DFT results

diffusion of the Si vacancy along the coincidence interface of Si-terminated CoSi2(111) with bcc Ta(110), 5:8 coincidence cell, rotation angle 24.7°, Ta strained by 0.5% and -1.5%
functional: RPBE
remark: the same calculation in r2SCAN missed its lab check; an idealized interface
point-defect segregation energy from bulk CoSi2 (negative if exothermic): -1.31 eV

amorphous indium gallium zinc oxide with an atomic ratio of In:Ga:Zn = 10:1:1, O atom (neighbours Zn at 1.88 Å (which has 3 O), In at 2.10 Å (5 O), In at 2.17 Å (6 O); 2.61 Å from the defect) at interstitial H (charge -1; as H on metal; nearest metals In at 1.8 Å, In at 2.0 Å, Ga at 3.2 Å, In at 3.3 Å and Zn at 3.5 Å)
functional: r2SCAN
remark: not checked against measurements; a learned potential made the glass; usually not the lowest form at this charge; without the cell's charged background, about 0.2 eV higher per unit of positive charge; with the core hole its sign may differ
ΔE_B(O 1s, initial state) with respect to the pristine-film O average: -0.56 eV
initial-state O 1s core-level shift (CLS) from the same atom's binding energy in the pristine structure: -0.83 eV

CH2CCHCCH adsorbed on the Al/Rh-terminated RhAl(110) surface
functional: detailed balance with unit sticking on r2SCAN+rVV10//rev-vdW-DF2
remark: the same calculation in rev-vdW-DF2 missed its lab check on binding energies
log10 of the thermal desorption rate constant k_des in s⁻¹ at 200 °C: -18.7
log10 of the thermal desorption rate constant k_des in s⁻¹ at 300 °C: -11.9
log10 of the thermal desorption rate constant k_des in s⁻¹ at 400 °C: -7.2

monoclinic CoGe in #12, r2SCAN-optimized geometry with lattice parameters b < c < a
functional: HSE06 + Boltzmann transport with a constant relaxation time
remark: the same calculation in r2SCAN missed its lab check on Hall coefficients for a constant mean free path; so anisotropic that a polycrystal's value can lie far from the mean
orientation-averaged normal Hall coefficient at 295 K (low field, negative for n-type conduction): 0.014 ×10⁻¹⁰ m³/C

pristine TiN (100) facet, surface Ti atom (bonded to H and 5 N; 0.1 Å above the adsorbate-free surface's top heavy atom) beside adsorbed atomic H, surface coverage 0.86 nm⁻²
functional: r2SCAN ΔSCF on r2SCAN+rVV10 geometries
remark: its lab check passed, but had no case like this; its calibration, in a metal, may not carry over
E_B(Ti 2p3/2) (E_F = 0, calibrated to one experimental line): 455.01 eV

bare (0001) face of ruthenium, reaction RuO4 → RuO3* + O*, simulation cell cross-section 1.01 nm²
functional: rev-vdW-DF2//r2SCAN+rVV10
remark: r2SCAN+rVV10 missed its lab check on barriers; a higher saddle may lie on the way; other bonds change too; the path was followed in a higher electronic state
TS energy relative to separated reactants: -4.54 eV
max ΔE‡ from a minimum on the path: 0.00 eV

periodic stack of TiO2 and HfO2 (001) layers sharing one rutile lattice, 3 and 1 cation planes in turn, stress-free, space group Imma, the ideal rutile cell's axes a ≤ b, single domain at 0 K and fixed strain
functional: LDA
remark: the same calculation in r2SCAN+rVV10 missed its lab check; undoped rutile TiO2 comes out much too soft
mean out-of-plane relative permittivity over a field sweep of ±1 MV cm⁻¹: 171
polarization change ΔP_⊥ under 1 MV/cm applied normal to the layers: 15.03 μC/cm²
energy-storage density W at E = 1 MV/cm (E ⊥ layers): 6.97 J/cm³

free-standing slab model of the anatase (I41/amd) TiO2 (100) surface containing 4 cation layers, uncovered surfaces
functional: r2SCAN+rVV10
remark: not checked against measurements; the k-mesh can miss a band edge
electron affinity from the bulk CBM, averaged over both surfaces: 4.75 eV